{"formula": "gas-phase ion-pair formation e⁻ + HfCl2(OMe)2 → HfCl(OMe)2⁺ + Cl⁻ + e⁻", "xc": "r2SCAN-D4//ωB97X-D3(BJ)", "remark": "not checked against measurements", "thermochemical threshold at 0 K [eV]": 8.28}
{"formula": "gas-phase dissociative ionization e⁻ + Ir(dmae) → Ir + dmae⁺ (rearranged) + 2 e⁻", "case": "dmae: 2-dimethylaminoethoxo", "xc": "PBE0-D3(BJ)//ωB97X-D3(BJ)", "remark": "not checked against measurements", "thermochemical threshold at 0 K [eV]": 8.18}